Computed values

Ge (space group Fd-3m), ordered alloy with phosphorus at a site fraction x = 1/16 on the germanium sublattice, neutral Ge15P cell of symmetry R3m, in tension along [111], other stresses relaxed by PBEsol (remark: not checked against measurements; earlier instabilities weren't tested) => ideal tensile strength (first peak of the true stress) 11.9 GPa, engineering tensile strain at the peak stress 17.5 %, change in the ideal tensile strength from the pure host's -12.4 %
a single Co adatom on Al(111) with In in a quarter of its top layer by transition-state theory on RPBE with r2SCAN+rVV10's prefactor (remark: not checked against measurements; the adatom is metastable, as it's lower once it enters or rearranges the surface; functionals disagree on its spin; the added element's arrangement is assumed) => rate per path of hopping in the easiest direction (25 °C) 0.13 s⁻¹, rate per path of hopping in the easiest direction (100 °C) 66 s⁻¹, rate per path of hopping in the easiest direction (250 °C) 79000 s⁻¹, rate per path of hopping in the easiest direction (400 °C) 4e+06 s⁻¹
an O vacancy near the interface of amorphous La2O3 on amorphous SiO2, 3.3 Å into the amorphous SiO2 from interface 1, at a site bonded to 2 Si by HISS (remark: one site in one model; the same calculation in HSE06 missed its lab check) => effective correlation energy U (charge +1) -0.68 eV, effective correlation energy U (charge 0) 4.02 eV
(0001) surface of α-Al2O3, hydroxylated with 15.3 bridging OH per nm², reaction O-H* + (O)2Zr(NEtMe)2* → (O)3Zr(NEtMe)* + HNEtMe (later ligand exchange; following O-H* + Zr(NEtMe)4 → O-Zr(NEtMe)3* + HNEtMe and then O-H* + O-Zr(NEtMe)3* → (O)2Zr(NEtMe)2* + HNEtMe; the grafted Zr is bonded to two O and one OH of the surface), 1.37 nm² cell by HSE06-D3(BJ)//r2SCAN+rVV10 => lowest unoccupied level of the slab (after the step, with any gaseous product gone, relative to vacuum) -0.86 eV
adsorbate-free Ta (110) facet, Cl atom (in AlCl2; bonded to Al) of the adsorbed product of the step AlCl3 → AlCl2* + Cl*, coverage 0.81 per nm² by r2SCAN on r2SCAN+rVV10 geometries (remark: the product may have lower forms) => Bader charge of Cl (ground state) -0.80 e
amorphous mixed oxide of indium, gallium and zinc in the atomic proportions 1:1:2, Zn atom (bonded to 4 O at 1.87 to 2.01 Å), defect-free, quenched sample 7 by r2SCAN (remark: such values missed their lab check; a learned potential made the glass) => quadrupole coupling C_Q of ⁶⁷Zn -23.1 MHz, field-gradient asymmetry η 0.52
Sb interstitial in a-ZrB2, relaxed from the largest voids, mean over sites by r2SCAN (remark: not checked against measurements; a learned potential made the glass) => solution energy (against bulk Sb) 2.22 eV
tetragonal rutile SnO2, Zn_{Sn}-H_{i}, charge 0, spin 1/2, about C1 symmetry, nucleus: Sn with 6 O at 2.01 to 2.15 Å, 2.15 Å from the atom with the most spin by HSE06 (remark: the isotropic part lacks core polarization) => isotropic ¹¹⁹Sn hyperfine coupling a 142 MHz, axial ¹¹⁹Sn hyperfine coupling b (A∥ = a + 2b) 5.64 MHz
HfO2 (polar orthorhombic Pca2₁) doped with Y on 6.25% of the cation sublattice and charge-balanced by vacancies on 1.56% of O sites, (111) film at -1% biaxial strain, one quasi-random Hf30Y2O63 cell, lowest unconstrained path found for polarization reversal in 32 formula units by HSE06 on r2SCAN+rVV10 geometries => calculated band gap (at the transition state) 5.28 eV
reaction SiH4* + Cl* → SiH3* + HCl* on Si-terminated MnP-type RhSi(011) (axes b < a < c) precovered with 8.8 Cl per nm², 1.58 nm² cell by optB88-vdW//rev-vdW-DF2 (remark: not checked against measurements) => reaction energy (each species adsorbed separately) -0.20 eV
nitrogen atom on iridium (111) at a MeCp precoverage of 1.9 per nm², 1.61 nm² cell by r2SCAN+rVV10//rev-vdW-DF2 (remark: the same calculation in rev-vdW-DF2 missed its lab check on clean surfaces) => formation energy (against NH3(g) and H2(g)) 0.61 eV
hydrolytic Si–O cleavage facilitated by aqueous H2PO4⁻ in a Si(OSiH3)3-OH cluster representing SiO2, 3 further explicit waters, etchant at 1 mol/L, associative path by LC-ωPBE-D3(BJ)/SMD//B3LYP-D4 (remark: this method missed its lab check) => Gibbs energy barrier at 25 °C (largest rise from the reactants or any minimum reached first) 58.8 kJ/mol, log10 of the Eyring rate per bond in s⁻¹ (25 °C, 1 mol/L of etchant) 2.5
NH3* → NH2* + H* on acac-precovered Mo(110) (2.3 acac/nm²), 1.75 nm² cell, acac: acetylacetonate by harmonic transition-state theory on rev-vdW-DF2 (remark: this method missed its lab check on clean surfaces' barriers; the layer rearranges into a lower form than its reference; the layer has a lower arrangement that the search missed) => log10 of the backward rate constant in s⁻¹ (300 °C, per site at unit coverages) 0.5
VN (space group P-6m2), chlorine trapped by the vanadium vacancy, Cl next to 6 N and 3 V, including the vacancy's formation, Cl taken from Cl2 gas, removed V referred to the pure element by r2SCAN+rVV10 on rescaled r2SCAN geometries (remark: not checked against measurements) => solution energy (without zero-point energy) 9.55 eV, solution energy (with zero-point energy from r2SCAN) 9.58 eV
short-circuited Rh(111)/Hf0.5Zr0.5O2(111)/Rh(111) capacitor with the film in the ferroelectric Pca2_1 phase, 6 cation planes thick, ordered alloy, fcc Rh strained to fit the film, abrupt single-domain model, polarization counted from cubic fluorite, with 1 O added for each outermost cation at its top interface, polarized away from the top interface, at the interface that the polarization points toward by r2SCAN+rVV10 (remark: not checked against measurements) => areal density of contacts from the film's O to the electrode's Rh 6.6 per nm², shortest length of contacts from the film's O to the electrode's Rh 2.02 Å, mean length of contacts from the film's O to the electrode's Rh 2.06 Å, areal density of contacts from the film's Zr to the electrode's Rh 17.7 per nm², shortest length of contacts from the film's Zr to the electrode's Rh 2.91 Å, mean length of contacts from the film's Zr to the electrode's Rh 3.38 Å
isolated Ag adatom on the bare RuAl(110) surface by r2SCAN+rVV10 (remark: this method missed its lab check on metal adatoms; the program warned about an electronic state; the slab's magnetism may be an artefact) => adsorption energy from the free atom (negative if bound) -2.777 eV